Q: What does r²SCAN on HSE06 geometries give for Al-site Pt in α-aluminum oxide (R-3c) (charge -2, spin 1/2, about C1 symmetry, nucleus: O with 4 Al at 1.86 to 1.99 Å, 2.82 Å from the atom with the most spin) (remark: this charge is never the stable one)?
A: The ¹⁷O quadrupolar coupling constant C_Q is 2.45 MHz and the N↑ − N↓ in the atom's Voronoi cell is 0.005 electrons.

Q: What does PBEsol on HSE06 geometries give for Sn on Hf's site next to Ti on Hf's site in monoclinic HfO2 (P21/c) (charge -1, spin 1/2, about C1 symmetry, nucleus: O with 3 Hf at 2.11 to 2.22 Å and 1 Ti at 2.19 Å, 2.19 Å from the atom with the most spin) (remark: the sign means little, as η is near 1)?
A: The ¹⁷O quadrupolar coupling constant C_Q is 0.67 MHz.